Relaxed structures from a DFT study of these cases:
- MoCl5 adsorbed on a full inhibitor layer of (dimethylamino)trimethylsilane (bound by SiMe3(NMe2) + H* → SiC3H9* + C2H7N; 2.8 per nm²) on hydroxylated wurtzite ZnO(0001), with 5.6 bridging OH per nm²
- the reaction MoCl5 → MoCl4* + Cl* at a full inhibitor layer of (dimethylamino)trimethylsilane (bound by SiMe3(NMe2) + H* → SiC3H9* + C2H7N; 2.8 per nm²) on hydroxylated wurtzite ZnO(0001), with 5.6 bridging OH per nm²
- the reaction O-[C3H9Si]* + MoCl5 → O-MoCl4* + [C3H9Si]Cl at a full inhibitor layer of (dimethylamino)trimethylsilane (bound by SiMe3(NMe2) + H* → SiC3H9* + C2H7N; 2.8 per nm²) on hydroxylated wurtzite ZnO(0001), with 5.6 bridging OH per nm²
- MoCl5 adsorbed on a full inhibitor layer of (dimethylamino)trimethylsilane (bound by SiMe3(NMe2) + H* → SiC3H9* + C2H7N; 2.8 per nm²), less one molecule per cell, on hydroxylated wurtzite ZnO(0001), with 5.6 bridging OH per nm²
- the reaction MoCl5 → MoCl4* + Cl* at a full inhibitor layer of (dimethylamino)trimethylsilane (bound by SiMe3(NMe2) + H* → SiC3H9* + C2H7N; 2.8 per nm²), less one molecule per cell, on hydroxylated wurtzite ZnO(0001), with 5.6 bridging OH per nm²
- the reaction O-[C3H9Si]* + MoCl5 → O-MoCl4* + [C3H9Si]Cl at a full inhibitor layer of (dimethylamino)trimethylsilane (bound by SiMe3(NMe2) + H* → SiC3H9* + C2H7N; 2.8 per nm²), less one molecule per cell, on hydroxylated wurtzite ZnO(0001), with 5.6 bridging OH per nm²

They can include metastable forms and reference structures, such as a clean host or a free molecule. Learned potentials proposed many of the starting structures, and made any amorphous part.

A slab (C12Cl5H48MoO72Si4Zn64, net moment 1 μB), relaxed in r2SCAN+rVV10 with the first 72 atoms held:
206
Lattice="12.9027 0 0 -6.4513 11.174 0 0 0 32.5" pbc="T T F"
H -0.041 1.796 6
H 6.411 1.796 6
H -1.653 4.59 6
H 4.798 4.59 6
H -3.266 7.383 6
H 3.185 7.383 6
H -4.879 10.177 6
H 1.572 10.177 6
O -0.044 1.796 6.964
O 3.194 1.811 6.997
O 6.407 1.796 6.964
O 9.645 1.811 6.997
O -1.657 4.589 6.964
O 1.581 4.605 6.997
O 4.794 4.589 6.964
O 8.033 4.605 6.997
O -3.27 7.383 6.964
O -0.032 7.398 6.997
O 3.182 7.383 6.964
O 6.42 7.398 6.997
O -4.883 10.176 6.964
O -1.644 10.192 6.997
O 1.569 10.176 6.964
O 4.807 10.192 6.997
Zn 4.696 0.817 7.592
Zn 11.148 0.817 7.592
Zn 1.662 0.919 7.625
Zn 8.113 0.919 7.625
Zn 3.084 3.61 7.592
Zn 9.535 3.61 7.592
Zn 0.049 3.712 7.625
Zn 6.5 3.712 7.625
Zn 1.471 6.404 7.592
Zn 7.922 6.404 7.592
Zn -1.564 6.506 7.625
Zn 4.887 6.506 7.625
Zn -0.142 9.197 7.592
Zn 6.309 9.197 7.592
Zn -3.177 9.299 7.625
Zn 3.275 9.299 7.625
O 1.54 0.836 9.559
O 7.991 0.836 9.559
O 4.808 0.884 9.586
O 11.26 0.884 9.586
O -0.073 3.629 9.559
O 6.379 3.629 9.559
O 3.196 3.677 9.586
O 9.647 3.677 9.586
O -1.686 6.423 9.559
O 4.766 6.423 9.559
O 1.583 6.471 9.586
O 8.034 6.471 9.586
O -3.298 9.216 9.559
O 3.153 9.216 9.559
O -0.03 9.264 9.586
O 6.421 9.264 9.586
Zn 3.163 1.796 10.166
Zn 9.615 1.796 10.166
Zn 1.551 4.59 10.166
Zn 8.002 4.59 10.166
Zn -0.062 7.383 10.166
Zn 6.389 7.383 10.166
Zn -1.675 10.177 10.166
Zn 4.776 10.177 10.166
Zn -0.034 1.787 10.272
Zn 6.417 1.787 10.272
Zn -1.647 4.58 10.272
Zn 4.804 4.58 10.272
Zn -3.26 7.374 10.272
Zn 3.191 7.374 10.272
Zn -4.873 10.168 10.272
Zn 1.578 10.168 10.272
O 3.125 1.8 12.127
O 9.606 1.765 12.103
O 7.965 4.561 12.128
O 6.354 7.358 12.132
O 4.776 10.124 12.122
O -1.753 10.168 12.123
O -0.036 1.824 12.192
O 6.431 1.783 12.222
O -1.639 4.625 12.211
O 1.536 4.552 12.179
O -3.251 7.391 12.219
O -0.059 7.367 12.154
O -4.861 10.192 12.213
O 1.572 10.159 12.215
O 4.803 4.587 12.285
O 3.188 7.381 12.274
Zn 11.245 0.839 12.676
Zn 4.742 0.858 12.724
Zn 9.623 3.643 12.664
Zn 8 6.449 12.705
Zn -0.121 9.264 12.722
Zn 3.15 3.615 12.822
Zn 1.533 6.416 12.775
Zn 6.421 9.233 12.762
Zn 8.052 0.844 12.867
Zn 1.547 0.872 12.902
Zn -0.084 3.64 12.918
Zn 6.429 3.621 12.9
Zn -1.656 6.471 12.928
Zn 4.816 6.466 12.928
Zn 3.191 9.284 12.9
Zn -3.295 9.236 12.973
O 11.237 0.796 14.579
O 4.741 0.989 14.641
O 9.611 3.596 14.582
O 7.943 6.391 14.628
O -0.243 9.337 14.637
O 6.462 9.198 14.687
O 8.136 0.841 14.826
O 1.475 0.965 14.829
O 3.178 3.616 14.832
O 1.561 6.351 14.791
O -0.149 3.646 14.899
O -1.605 6.486 14.9
O -3.344 9.167 14.934
O 3.22 9.323 14.905
O 6.459 3.592 14.951
O 4.787 6.471 15.01
Zn 9.756 1.797 15.303
Zn 1.521 4.48 15.327
Zn 4.798 4.538 15.311
Zn 8.133 4.594 15.292
Zn 3.068 7.449 15.274
Zn -0.026 7.51 15.325
Zn 4.934 10.199 15.337
Zn 6.42 1.64 15.401
Zn 3.138 1.686 15.527
Zn -1.804 4.532 15.518
Zn -3.411 7.27 15.532
Zn 6.528 7.442 15.473
Zn 1.357 10.151 15.527
Zn -1.772 10.34 15.462
Zn -0.23 1.697 15.62
Zn -4.928 10.253 15.643
O 9.573 5.381 16.61
O 1.216 8.42 16.638
O 6.358 0.054 16.659
O 6.273 10.986 16.678
O 3.234 0.03 16.822
O 11.007 2.438 16.784
O 7.68 7.881 17.049
H 7.127 4.921 17.253
H -1.28 8.99 17.473
H 6.306 0.144 17.614
Cl 4.61 2.851 17.561
Cl 1.417 3.253 17.596
H 9.495 5.319 17.566
H 5.582 5.708 17.577
H -2.881 8.211 17.595
H 6.204 10.96 17.636
H 3.981 7.642 17.739
H 8.284 1.468 17.796
H 8.207 3.227 17.86
O 3.357 5.341 17.997
C 6.568 5.491 17.998
H 3.589 9.309 18.046
C -2.19 8.903 18.08
Si 1.486 8.236 18.237
C 8.641 2.349 18.345
H 0.855 5.796 18.29
H -0.506 6.898 18.296
Si -2.992 10.582 18.325
Si 10.52 2.389 18.352
H 3.097 6.185 18.4
C 3.36 8.287 18.372
Si 7.412 7.091 18.459
H -1.62 4.746 18.694
C 0.49 6.73 18.718
H -5.322 9.826 18.667
H 6.414 4.826 18.847
H 4.32 11.105 18.783
H -1.893 8.454 19.028
H -3.088 6.323 19.093
H 1.503 10.587 19.058
H 1.398 0.32 19.201
Mo 3.225 3.902 19.22
C -4.633 10.485 19.189
H 5.483 0.729 19.276
C 11.08 0.857 19.271
C -1.719 3.851 19.31
H 5.731 8.788 19.296
H 12.165 0.838 19.405
H 8.212 2.295 19.351
H 3.72 8.194 19.394
C 1.024 9.651 19.358
H -0.046 9.816 19.432
C 8.903 6.71 19.544
C 4.528 0.302 19.579
H -0.72 3.623 19.689
C 6.284 7.944 19.703
H 0.37 6.582 19.791
H 3.962 1.102 20.049
H 5.56 7.224 20.096
H -3.716 7.607 20.098
H -2.348 4.099 20.168
H -4.549 10.156 20.227
H 10.64 0.853 20.274
H 8.562 5.979 20.286
H 1.387 9.417 20.364
H -1.725 10.752 20.376
H 6.862 8.316 20.55
Cl 1.851 2.645 20.555
Cl 5.057 3.517 20.555
Cl 2.845 5.67 20.703

A slab (C12H48O72Si4Zn64), relaxed in r2SCAN+rVV10 with the first 72 atoms held:
200
Lattice="12.9027 0 0 -6.4513 11.174 0 0 0 27.5" pbc="T T F"
H -0.041 1.796 6
H 6.411 1.796 6
H -1.653 4.59 6
H 4.798 4.59 6
H -3.266 7.383 6
H 3.185 7.383 6
H -4.879 10.177 6
H 1.572 10.177 6
O -0.044 1.796 6.964
O 3.194 1.811 6.997
O 6.407 1.796 6.964
O 9.645 1.811 6.997
O -1.657 4.589 6.964
O 1.581 4.605 6.997
O 4.794 4.589 6.964
O 8.033 4.605 6.997
O -3.27 7.383 6.964
O -0.032 7.398 6.997
O 3.182 7.383 6.964
O 6.42 7.398 6.997
O -4.883 10.176 6.964
O -1.644 10.192 6.997
O 1.569 10.176 6.964
O 4.807 10.192 6.997
Zn 4.696 0.817 7.592
Zn 11.148 0.817 7.592
Zn 1.662 0.919 7.625
Zn 8.113 0.919 7.625
Zn 3.084 3.61 7.592
Zn 9.535 3.61 7.592
Zn 0.049 3.712 7.625
Zn 6.5 3.712 7.625
Zn 1.471 6.404 7.592
Zn 7.922 6.404 7.592
Zn -1.564 6.506 7.625
Zn 4.887 6.506 7.625
Zn -0.142 9.197 7.592
Zn 6.309 9.197 7.592
Zn -3.177 9.299 7.625
Zn 3.275 9.299 7.625
O 1.54 0.836 9.559
O 7.991 0.836 9.559
O 4.808 0.884 9.586
O 11.26 0.884 9.586
O -0.073 3.629 9.559
O 6.379 3.629 9.559
O 3.196 3.677 9.586
O 9.647 3.677 9.586
O -1.686 6.423 9.559
O 4.766 6.423 9.559
O 1.583 6.471 9.586
O 8.034 6.471 9.586
O -3.298 9.216 9.559
O 3.153 9.216 9.559
O -0.03 9.264 9.586
O 6.421 9.264 9.586
Zn 3.163 1.796 10.166
Zn 9.615 1.796 10.166
Zn 1.551 4.59 10.166
Zn 8.002 4.59 10.166
Zn -0.062 7.383 10.166
Zn 6.389 7.383 10.166
Zn -1.675 10.177 10.166
Zn 4.776 10.177 10.166
Zn -0.034 1.787 10.272
Zn 6.417 1.787 10.272
Zn -1.647 4.58 10.272
Zn 4.804 4.58 10.272
Zn -3.26 7.374 10.272
Zn 3.191 7.374 10.272
Zn -4.873 10.168 10.272
Zn 1.578 10.168 10.272
O 3.127 1.764 12.123
O 9.592 1.774 12.11
O 7.946 4.549 12.137
O -0.093 7.367 12.143
O 6.368 7.36 12.121
O -1.722 10.149 12.128
O 4.745 10.127 12.13
O 6.441 1.814 12.234
O -0.059 1.851 12.201
O 1.527 4.537 12.163
O -1.628 4.613 12.234
O -3.246 7.405 12.228
O 3.189 7.399 12.228
O -4.844 10.168 12.203
O 1.584 10.154 12.228
O 4.798 4.591 12.267
Zn 4.772 0.846 12.684
Zn 11.23 0.841 12.67
Zn 9.615 3.653 12.675
Zn 1.54 6.43 12.695
Zn 8.009 6.441 12.683
Zn -0.097 9.248 12.749
Zn 6.407 9.242 12.715
Zn 1.514 0.851 12.846
Zn 3.151 3.607 12.765
Zn 8.045 0.837 12.875
Zn 4.796 6.482 12.897
Zn 6.396 3.648 12.959
Zn -0.062 3.659 12.993
Zn -1.667 6.463 12.95
Zn -3.272 9.25 12.994
Zn 3.182 9.244 12.965
O 11.206 0.809 14.583
O 4.801 0.92 14.608
O 9.589 3.621 14.6
O 1.534 6.391 14.638
O 7.987 6.384 14.608
O 6.451 9.241 14.635
O 3.182 3.506 14.743
O -0.167 9.277 14.682
O 1.409 0.886 14.771
O 8.114 0.825 14.853
O -1.652 6.482 14.946
O 4.822 6.541 14.894
O -0.065 3.676 15.028
O -3.271 9.255 14.978
O 3.206 9.257 14.978
O 6.366 3.638 15.064
Zn 3.116 1.616 15.274
Zn 9.724 1.812 15.283
Zn 1.645 4.58 15.348
Zn 8.086 4.6 15.334
Zn 0.011 7.442 15.274
Zn 6.522 7.449 15.308
Zn 4.905 10.19 15.311
Zn 6.416 1.647 15.385
Zn 4.651 4.645 15.394
Zn -1.694 10.326 15.513
Zn -0.237 1.693 15.576
Zn -1.822 4.529 15.559
Zn -3.428 7.319 15.557
Zn 3.027 7.325 15.55
Zn 1.417 10.076 15.562
Zn -4.951 10.206 15.662
O 9.496 5.348 16.679
O 3.108 5.388 16.662
O 1.375 8.19 16.747
O 6.253 10.992 16.676
O -0.112 11.134 16.667
O 10.934 2.463 16.813
O 7.827 8.051 16.806
O 3.195 0.34 16.872
H 4.632 3.037 17.409
H 1.513 2.905 17.497
H 3.099 5.249 17.614
H 9.421 5.227 17.63
H 6.113 10.9 17.621
H -0.229 11.138 17.62
H 8.018 1.497 17.694
H 8.062 3.263 17.667
H 7.02 5.174 17.829
H -0.777 6.211 17.798
H 5.562 6.167 17.808
H 0.748 5.331 17.928
C 8.419 2.38 18.205
Si 3.171 1.195 18.258
Si 10.294 2.275 18.305
C 4.598 2.426 18.321
C 6.512 6.001 18.333
Si 7.517 7.594 18.343
Si 1.068 7.795 18.306
H 3.913 10.957 18.333
H 0.703 1.63 18.4
H 5.576 1.952 18.423
C 1.608 2.24 18.366
C 0.166 6.151 18.357
H -0.967 9.204 18.527
H 5.488 8.979 18.708
H -3.015 6.889 18.782
H 3.413 7.088 18.847
C 10.618 0.579 19.041
C -0.065 9.043 19.125
H 7.968 2.407 19.203
H 4.483 3.121 19.159
C 6.445 8.852 19.222
H 1.617 2.88 19.254
H -2.243 4.566 19.276
H 6.263 5.663 19.343
C -3.802 7.409 19.332
C 2.652 7.727 19.303
H 6.935 9.827 19.274
H 0.434 10.006 19.271
H 11.652 0.434 19.362
H -0.094 5.868 19.381
H 3.084 8.727 19.396
C -1.971 3.538 19.527
H -0.88 3.5 19.581
H -3.407 8.396 19.586
C 3.271 0.131 19.791
H -2.264 10.711 19.814
H 9.992 0.438 19.928
H -4.024 10.615 19.86
H -0.387 8.691 20.11
H 6.222 8.544 20.248
H -3.969 6.874 20.272
H 2.47 7.357 20.316
H 10.539 3.328 20.526
H 3.259 0.755 20.69

A slab (C12Cl5H48MoO72Si4Zn64, net moment 1 μB), relaxed in r2SCAN+rVV10 with the first 72 atoms held:
206
Lattice="12.9027 0 0 -6.4513 11.174 0 0 0 32.5" pbc="T T F"
H -0.041 1.796 6
H 6.411 1.796 6
H -1.653 4.59 6
H 4.798 4.59 6
H -3.266 7.383 6
H 3.185 7.383 6
H -4.879 10.177 6
H 1.572 10.177 6
O -0.044 1.796 6.964
O 3.194 1.811 6.997
O 6.407 1.796 6.964
O 9.645 1.811 6.997
O -1.657 4.589 6.964
O 1.581 4.605 6.997
O 4.794 4.589 6.964
O 8.033 4.605 6.997
O -3.27 7.383 6.964
O -0.032 7.398 6.997
O 3.182 7.383 6.964
O 6.42 7.398 6.997
O -4.883 10.176 6.964
O -1.644 10.192 6.997
O 1.569 10.176 6.964
O 4.807 10.192 6.997
Zn 4.696 0.817 7.592
Zn 11.148 0.817 7.592
Zn 1.662 0.919 7.625
Zn 8.113 0.919 7.625
Zn 3.084 3.61 7.592
Zn 9.535 3.61 7.592
Zn 0.049 3.712 7.625
Zn 6.5 3.712 7.625
Zn 1.471 6.404 7.592
Zn 7.922 6.404 7.592
Zn -1.564 6.506 7.625
Zn 4.887 6.506 7.625
Zn -0.142 9.197 7.592
Zn 6.309 9.197 7.592
Zn -3.177 9.299 7.625
Zn 3.275 9.299 7.625
O 1.54 0.836 9.559
O 7.991 0.836 9.559
O 4.808 0.884 9.586
O 11.26 0.884 9.586
O -0.073 3.629 9.559
O 6.379 3.629 9.559
O 3.196 3.677 9.586
O 9.647 3.677 9.586
O -1.686 6.423 9.559
O 4.766 6.423 9.559
O 1.583 6.471 9.586
O 8.034 6.471 9.586
O -3.298 9.216 9.559
O 3.153 9.216 9.559
O -0.03 9.264 9.586
O 6.421 9.264 9.586
Zn 3.163 1.796 10.166
Zn 9.615 1.796 10.166
Zn 1.551 4.59 10.166
Zn 8.002 4.59 10.166
Zn -0.062 7.383 10.166
Zn 6.389 7.383 10.166
Zn -1.675 10.177 10.166
Zn 4.776 10.177 10.166
Zn -0.034 1.787 10.272
Zn 6.417 1.787 10.272
Zn -1.647 4.58 10.272
Zn 4.804 4.58 10.272
Zn -3.26 7.374 10.272
Zn 3.191 7.374 10.272
Zn -4.873 10.168 10.272
Zn 1.578 10.168 10.272
O 3.128 1.769 12.13
O 9.591 1.759 12.118
O 7.96 4.548 12.128
O 1.503 4.568 12.138
O 6.359 7.35 12.119
O -0.106 7.357 12.149
O -1.726 10.138 12.141
O 4.726 10.134 12.131
O -0.019 1.821 12.232
O 6.419 1.806 12.23
O -1.626 4.579 12.216
O 4.823 4.582 12.225
O -3.267 7.419 12.216
O 3.207 7.39 12.24
O -4.858 10.197 12.231
O 1.59 10.183 12.239
Zn 4.764 0.847 12.705
Zn 11.235 0.847 12.68
Zn 3.152 3.65 12.693
Zn 9.61 3.64 12.68
Zn 1.549 6.438 12.696
Zn 8 6.432 12.687
Zn 6.388 9.233 12.674
Zn -0.079 9.252 12.697
Zn 8.021 0.879 12.915
Zn -1.716 6.421 12.887
Zn 4.811 6.428 12.917
Zn 1.564 0.869 12.951
Zn 6.405 3.648 12.97
Zn -0.048 3.657 12.983
Zn -3.291 9.244 12.993
Zn 3.174 9.235 12.964
O 4.748 0.82 14.635
O 11.226 0.807 14.607
O 9.615 3.618 14.598
O 3.122 3.663 14.618
O 8.008 6.404 14.604
O 6.367 9.2 14.597
O 1.521 6.485 14.656
O -0.065 9.223 14.658
O 1.58 0.903 14.945
O 8.054 0.926 14.901
O -1.717 6.416 14.866
O 4.855 6.416 14.905
O -0.035 3.688 14.998
O 6.427 3.653 14.984
O 3.16 9.228 15.002
O -3.298 9.255 15.001
Zn -0.105 7.372 15.068
Zn 9.73 1.828 15.305
Zn 3.242 1.85 15.307
Zn 8.102 4.602 15.322
Zn 6.495 7.392 15.297
Zn 4.862 10.182 15.318
Zn 1.617 4.65 15.38
Zn -1.611 10.198 15.404
Zn 3.142 7.247 15.487
Zn 1.426 10.216 15.493
Zn -0.19 1.713 15.563
Zn 6.255 1.721 15.568
Zn -1.811 4.496 15.597
Zn 4.65 4.478 15.587
Zn -3.442 7.272 15.646
Zn -5.045 10.104 15.555
O 9.486 5.363 16.666
O 3.022 5.46 16.656
O 6.279 10.953 16.667
O -0.164 11.067 16.66
O 11.039 2.531 16.761
O 4.554 2.644 16.757
O 7.695 8.06 16.811
Cl 1.553 8.383 17.425
H 9.399 5.301 17.621
H 2.856 5.492 17.604
Cl -1.923 8.314 17.643
H 4.824 8.815 17.605
H 6.211 10.829 17.617
H -0.153 10.895 17.609
H 4.791 7.054 17.723
H 2.49 0.736 17.921
H 3.959 10.854 17.901
H 8.914 0.605 17.954
O 0.056 5.954 18.126
H -2.465 10.991 18.115
C 5.182 7.965 18.193
Si 10.826 2.126 18.338
Si 4.382 2.279 18.348
Si 7.06 7.886 18.311
C 9.901 0.493 18.422
H 7.179 5.402 18.353
C 3.427 0.676 18.491
H 6.785 1.604 18.635
H 0.333 1.47 18.7
H 8.81 3.513 18.763
H 2.401 3.732 18.872
Mo -0.194 7.424 18.908
C 7.428 6.206 19.053
C -0.414 2.088 19.204
C 6.048 2.181 19.198
H -0.022 3.111 19.231
C 9.78 3.376 19.247
H 4.706 8.04 19.176
H -5.47 10.202 19.236
H 6.457 3.185 19.344
C 3.409 3.589 19.27
H 10.28 4.346 19.319
H 3.929 4.552 19.258
H 8.474 6.099 19.35
H 9.715 0.158 19.446
H 3.156 0.452 19.526
C -5.216 9.175 19.511
H -4.127 9.124 19.591
H 6.823 6.051 19.953
Cl 0.181 9.475 20.13
H -0.496 1.741 20.238
H 5.963 1.716 20.185
H 9.58 3.042 20.269
H 3.305 3.292 20.319
Cl 1.968 6.671 20.309
Cl -1.698 6.725 20.547
H 7.273 8.99 20.507
H 1.222 3.654 21.629
H -0.289 4.569 21.744
C 0.685 4.407 22.208
H 3.909 4.974 22.282
Si 1.652 5.982 22.312
H -0.188 7.549 22.791
C 3.393 5.713 22.897
H 3.965 6.642 22.868
H 0.522 4.012 23.215
C 0.799 7.355 23.21
H 1.38 8.277 23.15
H 3.39 5.352 23.929
H 0.684 7.087 24.264

A slab (C9Cl4H39MoO72Si3Zn64, net moment 1 μB), relaxed in r2SCAN+rVV10 with the first 72 atoms held:
192
Lattice="12.9027 0 0 -6.4513 11.174 0 0 0 32.5" pbc="T T F"
H -0.041 1.796 6
H 6.411 1.796 6
H -1.653 4.59 6
H 4.798 4.59 6
H -3.266 7.383 6
H 3.185 7.383 6
H -4.879 10.177 6
H 1.572 10.177 6
O -0.044 1.796 6.964
O 3.194 1.811 6.997
O 6.407 1.796 6.964
O 9.645 1.811 6.997
O -1.657 4.589 6.964
O 1.581 4.605 6.997
O 4.794 4.589 6.964
O 8.033 4.605 6.997
O -3.27 7.383 6.964
O -0.032 7.398 6.997
O 3.182 7.383 6.964
O 6.42 7.398 6.997
O -4.883 10.176 6.964
O -1.644 10.192 6.997
O 1.569 10.176 6.964
O 4.807 10.192 6.997
Zn 4.696 0.817 7.592
Zn 11.148 0.817 7.592
Zn 1.662 0.919 7.625
Zn 8.113 0.919 7.625
Zn 3.084 3.61 7.592
Zn 9.535 3.61 7.592
Zn 0.049 3.712 7.625
Zn 6.5 3.712 7.625
Zn 1.471 6.404 7.592
Zn 7.922 6.404 7.592
Zn -1.564 6.506 7.625
Zn 4.887 6.506 7.625
Zn -0.142 9.197 7.592
Zn 6.309 9.197 7.592
Zn -3.177 9.299 7.625
Zn 3.275 9.299 7.625
O 1.54 0.836 9.559
O 7.991 0.836 9.559
O 4.808 0.884 9.586
O 11.26 0.884 9.586
O -0.073 3.629 9.559
O 6.379 3.629 9.559
O 3.196 3.677 9.586
O 9.647 3.677 9.586
O -1.686 6.423 9.559
O 4.766 6.423 9.559
O 1.583 6.471 9.586
O 8.034 6.471 9.586
O -3.298 9.216 9.559
O 3.153 9.216 9.559
O -0.03 9.264 9.586
O 6.421 9.264 9.586
Zn 3.163 1.796 10.166
Zn 9.615 1.796 10.166
Zn 1.551 4.59 10.166
Zn 8.002 4.59 10.166
Zn -0.062 7.383 10.166
Zn 6.389 7.383 10.166
Zn -1.675 10.177 10.166
Zn 4.776 10.177 10.166
Zn -0.034 1.787 10.272
Zn 6.417 1.787 10.272
Zn -1.647 4.58 10.272
Zn 4.804 4.58 10.272
Zn -3.26 7.374 10.272
Zn 3.191 7.374 10.272
Zn -4.873 10.168 10.272
Zn 1.578 10.168 10.272
O 3.127 1.771 12.129
O 9.598 1.766 12.114
O 1.506 4.571 12.138
O 7.964 4.552 12.128
O 6.361 7.352 12.117
O -1.724 10.14 12.138
O 4.721 10.132 12.134
O -0.015 1.815 12.232
O 6.418 1.811 12.228
O -1.623 4.575 12.211
O 4.822 4.581 12.225
O -3.269 7.421 12.212
O -0.107 7.354 12.152
O 3.206 7.391 12.246
O -4.858 10.196 12.23
O 1.595 10.185 12.242
Zn 4.761 0.85 12.705
Zn 11.236 0.847 12.682
Zn 3.151 3.648 12.7
Zn 9.613 3.644 12.69
Zn 1.549 6.437 12.706
Zn 8.001 6.435 12.693
Zn 6.387 9.235 12.675
Zn -0.078 9.253 12.685
Zn 8.027 0.889 12.9
Zn -1.728 6.413 12.88
Zn 4.816 6.428 12.912
Zn 1.568 0.866 12.957
Zn -0.046 3.654 12.982
Zn 6.409 3.654 12.968
Zn -3.29 9.244 12.993
Zn 3.174 9.234 12.971
O 4.747 0.819 14.633
O 11.215 0.804 14.607
O 9.622 3.631 14.606
O 3.115 3.662 14.624
O 8.014 6.415 14.609
O -0.051 9.22 14.648
O 6.353 9.201 14.596
O 1.516 6.497 14.674
O 1.585 0.892 14.95
O 8.064 0.942 14.881
O -1.737 6.409 14.855
O 4.866 6.414 14.899
O -0.027 3.681 14.984
O 6.433 3.663 14.98
Zn -0.133 7.368 15.028
O 3.145 9.218 15.038
O -3.287 9.257 14.995
Zn 3.239 1.845 15.332
Zn 9.735 1.843 15.316
Zn 8.11 4.614 15.329
Zn 6.503 7.398 15.299
Zn 4.854 10.184 15.332
Zn 1.612 4.652 15.39
Zn -1.602 10.192 15.396
Zn -0.186 1.71 15.549
Zn 6.261 1.73 15.537
Zn 3.158 7.236 15.479
Zn 1.431 10.233 15.454
Zn -1.799 4.498 15.627
Zn 4.648 4.476 15.578
Zn -5.046 10.088 15.564
Zn -3.433 7.286 15.669
O -0.126 11.069 16.626
O 4.539 2.634 16.743
O 9.475 5.376 16.682
O 3.022 5.488 16.663
O 6.264 10.953 16.657
O 11.047 2.551 16.752
O 7.726 8.103 16.795
H 9.38 5.308 17.636
H 2.917 5.522 17.62
O -0.232 5.57 17.608
Cl 1.512 8.394 17.633
H 4.848 8.805 17.633
H -0.155 10.896 17.571
H 6.202 10.857 17.611
H 4.897 7.043 17.721
Cl -1.735 8.358 17.655
H 9.063 0.656 18.049
H 4.091 10.877 18.096
H 7 3.141 18.179
C 5.244 7.962 18.209
H -2.3 11.133 18.25
Si 7.124 7.964 18.318
H 0.518 1.618 18.377
Si 10.975 2.182 18.354
Si 4.661 2.41 18.367
C 10.039 0.562 18.543
H 7.307 5.489 18.492
Mo -0.075 6.906 18.6
H 2.73 0.914 18.666
H 6.984 1.457 18.686
C 3.806 0.815 18.835
C 6.483 2.417 18.821
C -0.185 2.122 19.047
H 9.008 3.561 19.023
H 2.789 3.879 19.074
H 4.326 4.76 19.133
C 7.582 6.339 19.124
H -5.431 10.338 19.119
H 0.179 3.144 19.19
H 4.762 7.993 19.191
C 10.047 3.463 19.34
C 3.85 3.793 19.32
H -2.373 4.44 19.273
H 8.649 6.279 19.353
C -5.162 9.328 19.437
H -4.07 9.293 19.492
H 9.839 0.318 19.59
H 3.937 0.566 19.892
H 6.649 2.734 19.854
H -0.134 1.623 20.018
Cl 1.645 6.347 20.044
H 7.045 6.223 20.071
H 10.036 3.192 20.4
H 3.912 3.609 20.396
Cl -1.509 6.755 20.393
H 7.356 9.191 20.451
